DFT results

Task: estimate the r2SCAN+rVV10 result for AgSbS2 (silver antimony disulfide) in Pnma, No. 62.
Answer: first moment of the normalized silver partial phonon density of states 70 cm^-1, first moment of the normalized antimony partial phonon density of states 106 cm^-1 and first moment of the normalized sulfur partial phonon density of states 225 cm^-1

Q: What does r2SCAN+rVV10 give for In2AgPSe2 in I-4m2, No. 119?
A: The first moment of the normalized silver partial phonon density of states is 74 cm^-1, the first moment of the normalized indium partial phonon density of states is 122 cm^-1, the first moment of the normalized phosphorus partial phonon density of states is 291 cm^-1 and the first moment of the normalized selenium partial phonon density of states is 147 cm^-1.

Task: estimate the DFT-r2SCAN result for Pd2CeGe2 in I4/mmm, No. 139.
Answer: first moment of the normalized cerium partial phonon density of states 97 cm^-1, first moment of the normalized palladium partial phonon density of states 106 cm^-1 and first moment of the normalized germanium partial phonon density of states 165 cm^-1